Cd4MnSe2Te3 (Imm2)
functional: vdW-DF2
remark: not the ground state
theoretical bandgap energy: 0.0 eV

intermetallic SrZr2Pt2 (I4/mmm, tetragonal)
functional: MS2
theoretical bandgap energy: 0.0 eV